Cs₂RbFeF₆ in No. 87 | PBEsol (remark: doubtful) | hole effective mass mh* harmonically averaged over directions 2.747 mₑ
Cd₄MgZnSe₄Te₂ in No. 25, external pressure of 3 GPa | HSE06 | calculated min. direct gap 1.710 eV